DFT results

According to r2SCAN, wurtzite GaN co-doped with Be (25% of cation sites) and Sn (25% of cation sites) (stress-free, one quasi-random Ga24Be12Sn12N48 cell, single domain) (remark: the same calculation in r2SCAN+rVV10 missed its lab check) has a piezoelectric constant d33 of 4.3 pm/V, a piezoelectric constant d31 of -2.0 pm/V, a piezoelectric constant d15 of -2.3 pm/V and a piezoelectric constant d33,f of a clamped film (along c) of 3.13 pm/V. According to G₀W₀@r2SCAN + r2SCAN relaxation energies, the tungsten interstitial (W_i) in bixbyite Y2O3 (remark: a lower state may be missing; spin-orbit coupling matters here, and is left out; less sure for a partly filled d or f shell; an unsure finite-size correction; the host's gap may be too narrow; not converged with the cell's size; not checked against measurements) has a transition level above valence band (+6/+5) of 1.67 eV. At the r2SCAN+rVV10 level, a polar o-phase (Pca21) HfO2 (001) film with 6 layers of metal ions and vacuum on both sides (polar axis c, with 1 × (O replaced by N on the positive face and H⁺ added on the negative face) per 26 Å² cell) (remark: not checked against measurements) shows a change from the bulk in the spacing between cation layers 1 and 2 (counted from the polarization's positive face) of -11.5 %, a change from the bulk in the spacing between cation layers 2 and 3 (counted from the polarization's positive face) of 1.0 %, a change from the bulk in the spacing between cation layers 3 and 4 (counted from the polarization's positive face) of -1.0 %, a change from the bulk in the spacing between cation layers 4 and 5 (counted from the polarization's positive face) of 0.4 % and a change from the bulk in the spacing between cation layers 5 and 6 (counted from the polarization's positive face) of -1.3 %. According to rev-vdW-DF2, a 3-atom Cu cluster on bare Si0.5Ge0.5(100), with buckled dimers (p(2×2)) (lowest form found, unreacted with the surface) (remark: the same calculation in r2SCAN+rVV10 missed its lab check) has a binding energy per atom against isolated adatoms (positive if bound) of 0.47 eV, an energy per atom relative to the bulk metal of 0.66 eV and a binding energy per atom against free atoms (positive if bound) of 2.94 eV. According to ωB97M-V/SMD//B3LYP-D4, the second TS of NH3-promoted hydrolytic Si–N bond scission in aqueous Si(NHSiH3)3-NH2 (a molecular model of silicon nitride) (3 further explicit waters, etchant at 1 mol/L, associative path; at this point: H transfer) has a Si-N Wiberg bond order (bond to the leaving group) of 0.60, an intrinsic atomic orbital charge on the central Si of 1.70 e and an intrinsic atomic orbital charge on the leaving N of -0.89 e. According to transition-state theory with Eckart tunneling on PW6B95-D3(BJ)//ωB97X-D3(BJ), the gas-phase oxygen transfer MoCp2 + N2O → MoOCp2 + N2 (remark: the same calculation in ωB97M-V missed its lab check on rates; spin-contaminated; needs a change of spin, so may be far slower; overstated, as the saddle lies below the reactants) has a log10 of the rate constant in cm³ molecule⁻¹ s⁻¹ (100 °C, singlet path, high-pressure limit) of -9.6, a log10 of the rate constant in cm³ molecule⁻¹ s⁻¹ (200 °C, singlet path, high-pressure limit) of -10.2, a log10 of the rate constant in cm³ molecule⁻¹ s⁻¹ (300 °C, singlet path, high-pressure limit) of -10.9 and a log10 of the rate constant in cm³ molecule⁻¹ s⁻¹ (400 °C, singlet path, high-pressure limit) of -11.3. At the rev-vdW-DF2//r2SCAN+rVV10 level, the reaction Al* + 3 F* + HBr(g) → Al vacancy + AlF2Br(g) + HF(g) at a top Al atom (originally bonded to 2 O and 2 F) on amorphous Al2O3 (7.2 F nm⁻²) (1.11 nm² cell) (remark: r2SCAN+rVV10 missed its lab check on which materials etch; one patch of a glass that a learned potential made; the surface is metastable, as it has a lower form) shows an overall reaction energy per atom removed of 3.01 eV. According to ωB97M-V/SMD//B3LYP-D4, Ge–Si bond cleavage in Ge(GeH3)(SiH3)(OH)-SiH3 (a cluster model of SiGe) by F⁻ in aqueous solution (3 further explicit waters, etchant at 1 mol/L, direct path with no adduct) (remark: this method missed its lab check) has an electronic energy of the reactant complex relative to the separated reactants of -43.8 kJ/mol, an electronic energy of the intermediate relative to the separated reactants (with the bond broken and a new group on the center) of 63.9 kJ/mol, an electronic energy of the second transition state relative to the separated reactants (H transfer) of 87.5 kJ/mol and an electronic energy of the product complex relative to the separated reactants of -33.9 kJ/mol. At the ωB97M-V/SMD//B3LYP-D4 level, the second transition state (TS2) in the mechanism by which HCl cleaves the Al–N bond of Al(OH)2(H2O)-NHAl(OH)2(H2O) (a cluster representing AlN) in water (3 further explicit waters, etchant at 1 mol/L, its parts already together, a path on which the metal first binds the new group; at this point: Al-N breaks) shows a Al-N Wiberg bond order (bond to the leaving group) of 0.12, an intrinsic atomic orbital charge on the central Al of 1.36 e and an intrinsic atomic orbital charge on the leaving N of -1.06 e. At the ωB97M-V/SMD//B3LYP-D4 with no outer waters level, aqueous [AsO3(HO2)]²⁻ (tetrahedral, singlet, ligand bound by 1 O, protonated at O; ligand, in any protonation state: peroxide) shows a HOMO energy of -9.397 eV, a LUMO energy (may be a diffuse state) of 1.011 eV, a continuum solvation energy of -930.9 kJ/mol and a dipole moment (about the center of mass) of 2.68 D. According to r2SCAN on r2SCAN+rVV10 geometries, a surface O atom (bonded to Ga, and to Hf of the adsorbate; level with the adsorbate-free surface's top heavy atom) beside the adsorbed product of the step O-H* + Hf(NMe2)4 → O-Hf(NMe2)3* + HNMe2 on GaAs(110), with one OH on each top Ga and one H on each top As (coverage 0.74 per nm²) (remark: the surface is metastable, as it has a lower form; the product may have lower forms) has a Bader charge of O (ground state) of -1.25 e and a Bader charge of O (with the core hole, counting its charge) of -0.76 e. According to RPBE, the exchange of a solute Zr atom with a neighboring Rh vacancy in cubic Rh (Fm-3m) (2.69 Å jump with fractional vector 0, 0.5, 0.5) (remark: not checked against measurements) has an energy barrier of 0.81 eV.